[RPBE on rescaled r2SCAN geometries] Mo (space group Im-3m), interstitial H paired with Si substituting for Mo, supercell of 108 sites, pair distance 3.62 Å, 1 shared host neighbour, H with 4 neighbouring Mo (remark: not checked against measurements): binding energy (positive if they attract) = 0.022 eV
[r2SCAN meta-GGA] titanium nitride TiN (space group Fm-3m), ordered substitutional alloy with Al occupying 1/8 of the Ti sites, neutral Ti7AlN8 cell of symmetry Fm-3m, in tension along [100], other stresses relaxed: volume change (at 15% tensile strain) = 10.1 %, volume change (at 17.5% tensile strain) = 11.8 %, volume change (at 20% tensile strain) = 13.6 %
[rev-vdW-DF2] the reaction CH3C(CH2)NCH2* → CH3C(CH2)NCH* + H* on Ni/Si-terminated NiSi(010) (axes b < a < c) (remark: not checked against measurements): reaction energy (each species adsorbed separately) = 0.58 eV
[r2SCAN+rVV10] an antiparallel bilayer of GaSe-type AlS on GaS in AbbA AccA stacking, sites lettered from the bottom, anions in capitals, strained to a common lattice (remark: not checked against measurements): energy relative to AbbA BaaB stacking = 59.73 meV per unit cell, interlayer spacing between the facing atomic planes = 3.818 Å, electrostatic potential step (vacuum above minus below) = 8.8 mV
[DD-r2SCAN + one-dimensional multiphonon theory with HSE06 coupling] monoclinic HfO2 (space group P2_1/c), substitutional W on the Hf site neighboring interstitial H, total magnetic moment 2 μB for q = -1 and 1 μB for q = -2, metastable configuration at q = -2 (remark: the carrier changes its orbital on the way; from an extrapolated curve; such values missed their lab check badly, and real capture can be far faster): direct multiphonon capture cross-section at 300 K (electron capture at charge -1) = 7.6e-19 cm²
[r2SCAN+rVV10] NaCl-type GaN with 12.5% Li and 25% Zr substitution on the cation sublattice, unstressed, disorder represented by a single Ga30Zr12Li6N48 quasirandom cell: mean Bader charge of Ga = 1.67 e, mean Bader charge of Li = 0.89 e, mean Bader charge of Zr = 2.39 e, mean Bader charge of N = -1.75 e
[DFT (PBEsol)] W (space group Im-3m), Ru impurity on the (110) surface, non-reconstructed (5 4 -1) slab, steps ∥ [1-11], 11.6 Å terraces, 8.2 Å of step per Ru atom, E = 0 for Ru occupying a first-layer W lattice site at the terrace center (remark: not checked against measurements): site energy (in place of a step-edge W atom) = -0.36 eV, site energy (in place of a top-layer W atom at the step's foot) = 0.40 eV, site energy (attached to the step as an adatom, with the extra W atom at the bulk's energy) = 0.07 eV, site energy (as an adatom on the terrace, with the extra W atom at the bulk's energy) = 0.37 eV
[PBEsol ΔSCF on r2SCAN geometries] c-BN, substitutional Mg on the B site neighboring a N monovacancy, charge 0, atom: B with 3 N at 1.50 to 1.53 Å, 1.7 Å from the defect (remark: such values missed their lab check, which had only other elements): core-level B 1s binding-energy shift (relative to the perfect crystal) = -0.39 eV